Crystal & Space group & Case & Method & Remark & VBM depth below vacuum [eV] \\
\hline
Y$_{2}$IrO$_{6}$ & #14 & (010) slab, terminated by O over O and Y, from the bulk band edges & HSE06 & - & 7.2 \\
BaYF$_{5}$ & #15 & (001) slab, terminated by F over F and BaYF, from the bulk band edges & HSE06 & - & 9.9 \\
hulsite (Fe$_{3}$O$_{2}$(BO$_{3}$)) & - & (001) slab, terminated by O over 2 Fe, from the bulk band edges & r2SCAN+U & - & 4.5 \\
Ba$_{2}$Si$_{5}$N$_{8}$ & #31 & (001) slab, terminated by Si over BaN$_{2}$, from the bulk band edges & HSE06 & - & 3.3 \\
PbFCl-type lanthanum fluorosulfide & - & (001) slab, terminated by S over La, from the bulk band edges & HSE06 & - & 7.0 \\
Ba6Y2Ti4O17 & P63/mmc & (10-10) surface, ending in 2 O (out of Ba4Ti4O6) over 2 O, Ba4Ti4O4 (out of Ba4Ti4O6) and 8 O, from the bulk band edges & HSE06 & - & 6.5 \\
filled skutterudite UFe4P12(110) surface & - & P-terminated, with 2 P beneath, from the bulk band edges & r²SCAN & - & 4.9 \\
K2SmP2S7 & C2 & (20-1) surface, ending in S over SmS3, from the bulk band edges & r2SCAN+rVV10 & 4f levels left out & 5.7 \\
Ti$_{3}$Pt$_{4}$Bi$_{2}$Sb$_{2}$ & #121 & (001) slab, terminated by half a plane of Pt over Sb, from the bulk band edges & HSE06 & - & 4.5 \\
Ba$_{4}$TiRu$_{3}$O$_{12}$ & #166 & (01$\bar{1}$2) slab, terminated by BaO over BaO$_{2}$, from the bulk band edges & r²SCAN & - & 2.9 \\
AgTiO(AsO$_{4}$) & #15 & (11$\bar{1}$) slab, terminated by Ag over O, from the bulk band edges & r²SCAN & - & 6.8 \\
BaIr$_{2}$Si$_{9}$ & #15 & (001) slab, terminated by Si over 2 Si, from the bulk band edges & r²SCAN & - & 4.5 \\
Ba(ClO4)2·3H2O & P63/m & (11-22) surface, ending in O over half a plane of H and 2 O, from the bulk band edges & HSE06 & - & 9.1 \\
tetragonal strontium nickel tungstate & - & (001) slab, terminated by half a plane of Sr$_{2}$O$_{2}$ over NiWO$_{4}$, from the bulk band edges & r2SCAN+U & - & 4.0 \\
chernovite-(Y) (yttrium arsenate) & - & (100) slab, terminated by O over YAsO$_{2}$, from the bulk band edges & HSE06 & - & 9.1 \\
Mg$_{3}$NiO$_{4}$ & #221 & (310) slab, terminated by Mg$_{2}$O$_{2}$ over MgNiO$_{2}$, from the bulk band edges & r2SCAN+U & - & 5.2 \\